First-principles data

crystal, symmetry, case, functional, remark, result
a vacancy of S beside a vacancy of S in the same plane in free-standing monolayer SnS (puckered), -, -, HSE06, the same atoms are lower as another defect; a charge is only barely stable; such values missed their lab check, "(0/−1) acceptor level above the valence band 1.68 eV; (0/−1) acceptor level below the conduction band 0.56 eV; Fermi-level position of the 0/-1 charge-state transition, with the vacuum level as zero -3.54 eV"
an adatom of Hf on free-standing monolayer 2H-WS2, -, -, rev-vdW-DF2, such values missed their lab check, "(+2/+1) double donor level above the valence band -0.51 eV; (+2/+1) double donor level below the conduction band 2.37 eV; Fermi-level position of the +2/+1 charge-state transition, with the vacuum level as zero -6.44 eV"
bixbyite In2O3, Ia-3, "Si on In's site, on the 8a site with 6 O neighbours at a mean 2.18 Å", DD-RSH-CAM + a hydrogenic model with r2SCAN's band mass, the host's gap may be too wide; this method missed its lab check, (+1/0) donor level above the valence band 3.65 eV; (+1/0) donor level below the conduction band 0.03 eV
"h-BN (monolayer, free-standing), defect: P_B", -, -, HSE06, such values missed their lab check, "(+1/0) donor level above the valence band 0.52 eV; Fermi-level position of the +1/0 charge-state transition, with the vacuum level as zero -6.04 eV"
α-gallium nitride, -, "Ga monovacancy paired with substitutional Sn on the Ga site, net spin 1 μB at charge -1 and 0 μB at charge -2", r²SCAN, this method missed its lab check, (−1/−2) double acceptor level above the valence band 1.43 eV; (−1/−2) double acceptor level below the conduction band 0.93 eV
free-standing 2H-WSe2 monolayer with an Ti interstitial inside the layer, -, -, dielectric-dependent range-separated hybrid r2SCAN, the same atoms are lower as another defect; such values missed their lab check, "(+1/0) donor level above the valence band 0.47 eV; (+1/0) donor level below the conduction band 2.11 eV; Fermi-level position of the +1/0 charge-state transition, with the vacuum level as zero -5.30 eV; (0/−1) acceptor level above the valence band 2.13 eV; (0/−1) acceptor level below the conduction band 0.45 eV; Fermi-level position of the 0/-1 charge-state transition, with the vacuum level as zero -3.64 eV"
4H-silicon carbide, -, "substitutional Mg on the Si site, on the quasi-cubic site of Si, net spin 3 μB at charge +1 and 2 μB at charge 0", HISS, this method missed its lab check, (+1/0) donor level above the valence band 0.52 eV; (+1/0) donor level below the conduction band 3.16 eV
excess Al atom in non-crystalline MgAl2O4, -, mean over cells' lowest sites, HSE06 on r2SCAN geometries, "not checked against measurements; a learned potential made the glass; a charge between them is left out, as it didn't stay on the guest", (+3/+1) transition level above the valence band 4.14 eV
ordered In0.125Al0.875N, Cm, "substitutional Mo on the Al site, an ordered alloy, on the 4b site with 4 N neighbours at a mean 1.90 Å", HSE06, less sure for a partly filled d or f shell; the host's gap may be too narrow, (+3/+2) triple donor level above the valence band 0.93 eV; (+3/+2) triple donor level below the conduction band 3.62 eV; (+2/+1) double donor level above the valence band 1.59 eV; (+2/+1) double donor level below the conduction band 2.96 eV; (+1/0) donor level above the valence band 3.38 eV; (+1/0) donor level below the conduction band 1.17 eV
zinc-blende AlAs, F-43m, "Ge on Al's site, in its lowest form at each charge", HSE06, not checked against measurements, (+1/0) donor level above the valence band 1.85 eV; pressure coefficient of the energy separation from the VBM up to the (+1/0) level 32 meV/GPa; pressure derivative of the (+1/0) level depth below the conduction-band minimum -54 meV/GPa
alpha-quartz silica, -, "substitutional Ga on the Si site, in its lowest form at each charge", HSE06, not checked against measurements, (0/−1) acceptor level above the valence band 1.38 eV; pressure coefficient of the energy separation from the VBM up to the (0/-1) level 0 meV/GPa; pressure derivative of the (0/-1) level depth below the conduction-band minimum 105 meV/GPa
beta-Ga2O3, C2/m, "Mn on Ga's site, in its lowest form at each charge", DD-r2SCAN, not checked against measurements, (0/−1) acceptor level above the valence band 3.99 eV; pressure coefficient of the energy separation from the VBM up to the (0/-1) level 36 meV/GPa; pressure derivative of the (0/-1) level depth below the conduction-band minimum 9 meV/GPa
C, Fd-3m, Ag on C's site, r2SCAN with HSE06 band edges, less sure for a partly filled d or f shell; an unsure finite-size correction; the host's gap may be too narrow, (+2/+1) double donor level above the valence band 0.60 eV; (+2/+1) double donor level below the conduction band 4.69 eV
t-tellurium, -, interstitial Cr atom, HSE06, "an unsure finite-size correction; a lower state may be missing; spin-orbit coupling matters here, and is left out; less sure for a partly filled d or f shell; a charge may not be stable; this method missed its lab check", (+2/+1) double donor level above the valence band 0.14 eV; (+2/+1) double donor level below the conduction band 0.58 eV
monoclinic hafnia, -, "substitutional W on the Hf site, net spin 0 μB at charge +2 and 1 μB at charge +1", DD-r2SCAN, -, (+2/+1) double donor level above the valence band 3.12 eV; (+2/+1) double donor level below the conduction band 3.46 eV
ordered Ge0.25Si0.75, P-4m2, "substitutional Al on the Si site, an ordered alloy, on the 2g site with 2 Si + 2 Ge neighbours at a mean 2.38 Å", HSE06, may be too deep; this method missed its lab check, (0/−1) acceptor level above the valence band 0.20 eV; (0/−1) acceptor level below the conduction band 0.73 eV
m-zirconium dioxide, -, "substitutional C on the O site, on the 4e site with 3 Zr + 1 O neighbours at a mean 2.21 Å", HSE06, an unsure finite-size correction; the host's gap may be too narrow, (+6/+4) transition level above the valence band 2.61 eV; (+6/+4) transition level below the conduction band 2.66 eV
ordered Hf0.5Zr0.5O2, P-1, "substitutional Cu on the Hf site, an ordered alloy", r2SCAN with HSE06 band edges, less sure for a partly filled d or f shell; the carriers may be the host's own; a charge may not be stable; the host's gap may be too narrow; this method missed its lab check, (+3/+1) transition level above the valence band 0.36 eV; (+3/+1) transition level below the conduction band 5.02 eV
ferroelectric lithium niobate, -, substitutional Mo on the Li site, DD-RSH-CAM, less sure for a partly filled d or f shell; a charge may not be stable, (0/−1) acceptor level above the valence band 5.35 eV; (0/−1) acceptor level below the conduction band 0.94 eV
β-silicon nitride, -, "substitutional As on the N site, on the N site with 3 Si neighbours at a mean 1.74 Å, net spin 1 μB at charge -1 and 0 μB at charge -2, in a metastable form at charge -2", r²SCAN, one charge is never the lowest (negative U); this method missed its lab check, (−1/−2) double acceptor level above the valence band 4.50 eV; (−1/−2) double acceptor level below the conduction band 0.49 eV
calcium fluoride (CaF2), Fm-3m, interstitial Ti atom, r2SCAN with HSE06 band edges, a lower state may be missing; less sure for a partly filled d or f shell; an unsure finite-size correction; the host's gap may be too narrow, (+2/+1) double donor level above the valence band 7.52 eV; (+2/+1) double donor level below the conduction band 1.92 eV
α-aluminum oxide, -, "substitutional P on the O site, in its lowest form at each charge", r²SCAN, not checked against measurements, (0/−1) acceptor level above the valence band 3.68 eV; pressure coefficient of the energy separation from the VBM up to the (0/-1) level 18 meV/GPa; pressure derivative of the (0/-1) level depth below the conduction-band minimum 32 meV/GPa
an adatom of Mo on the S face on free-standing monolayer MoSSe (Janus 2H), -, -, r2SCAN+rVV10+SOC, the same atoms are lower as another defect; such values missed their lab check, "(+1/0) donor level above the valence band 1.04 eV; (+1/0) donor level below the conduction band 0.55 eV; Fermi-level position of the +1/0 charge-state transition, with the vacuum level as zero -4.77 eV; (0/−1) acceptor level above the valence band 1.85 eV; (0/−1) acceptor level below the conduction band -0.26 eV; Fermi-level position of the 0/-1 charge-state transition, with the vacuum level as zero -3.96 eV"
single In interstitial in amorphous sp² BN, -, mean over cells' lowest sites, DD-PBE0 on r2SCAN geometries, not checked against measurements; the glass is a bond-switching model; charge or spin leaves the guest in some cells; this method may prefer other sites; an electronic state is unsure; inside a band, (+3/+2) triple donor level above the valence band -0.17 eV